Computed values

crystal, functional, remark, thermochemical threshold at 0 K [eV]
gas-phase dissociative electron attachment e⁻ + SeMe(NHMe) → Se(NHMe) + CH3⁻, PBE0-D3(BJ)//ωB97X-D3(BJ), not checked against measurements, 2.29